{"formula": "VNi12Ge3", "sg": "P4/mmm", "xc": "r2SCAN meta-GGA", "net moment [μB per atom]": 0.0}